Computed values

* Zr3AlC2 MAX phase in P63/mmc: r2SCAN+SOC density of states within about 0.4 eV of the Fermi level 0.266 states/eV per atom
* Ge5C3 in Cm: hybrid DFT (HSE06) density of states within about 0.2 eV of the Fermi level 0.097 states/eV per atom
* CsKNb2O6 in R3m: DFT-PBEsol formation energy -2.49 eV per atom
* CsSbCl6 in R-3, no. 148, +2.4% (0001) biaxial strain: HSE06+BSE binding energy of the lowest direct exciton 2.152 eV, energy of the lowest bright exciton 1.895 eV